Simulation summary

We ran DFT-r2SCAN on the a-Ba₀.₇Ti₀.₃O₁.₃/4H-SiC interface (remark: a learned potential made the glass) and found that its dielectric layer mass density is 4.546 g cm⁻³ and its electronic dielectric constant of the gate insulator is 3.305.
We ran r2SCAN+rVV10 with HSE06 band edges on P63/mmc BN(0001) on Pnma Sb2S3(100) and found that its valence band offset ΔE_v (positive if lower in Sb₂S₃) is -1.34 eV and its conduction band offset ΔE_c (positive if lower in Sb₂S₃) is 2.39 eV.